Within r2SCAN on r2SCAN+rVV10 geometries, a surface Hf atom (bonded to 6 O; 0.9 Å below the adsorbate-free surface's top heavy atom) beside intact adsorbed BCl3 on clean monoclinic HfO₂(001) surface (at a coverage of 0.95/nm²) (remark: the surface is metastable, as it has a lower form; at best metastable, as a reacted form is lower; a bond of the surface opens) is found to have a Hf Bader charge (ground state) of 2.64 e and a Bader charge on core-ionised Hf, counting the hole's positive charge of 2.78 e.